Task: estimate the GGA-PBE result for monoclinic beryllium gallium oxide (BeGa2O4) (space group P21/m) (+1.2% biaxial strain in the (001) plane).
Answer: min. optical phonon freq. at Γ (imag. as negative) 77.57 1/cm

Q: What does GGA-PBE give for LaSi2TaO8 (space group I-4m2)?
A: The computed energy gap is 3.01 eV.

Q: What does GGA-PBE give for LiSbO3 (space group R-3) (-3% biaxial strain in the (11-20) plane)?
A: The CBM effective mass is 0.43 m_e.

Q: What does r²SCAN give for rhombohedral magnesium zinc oxide (MgZnO2) (space group R-3m)?
A: The computed energy gap is 3.12 eV.
Measurements on Mg0.5Zn0.5O (alloy) find a band gap of 4.5 eV (film, metastable solid solution).

Task: estimate the LDA result for rhombohedral MnAuC2O6 (space group R-3) (at 10 GPa).
Answer: magnetization M 0.40 Bohr magnetons per atom

Q: What does LDA give for LiScS2 (space group P-6m2)?
A: The G_VRH is 16.43 GPa and the Hill-averaged Young's modulus is 45.61 GPa.

Task: estimate the GGA-PBE result for TiSiSb2O (space group Cm).
Answer: mean density of states in a window of roughly ±0.4 eV centred on E_F 0.410 states/eV per atom

Task: estimate the GGA-PBEsol result for monoclinic GeSiN2O (space group Cm) (-2.25% biaxial strain in the (100) plane).
Answer: mean atomic volume 12.4 Å3/atom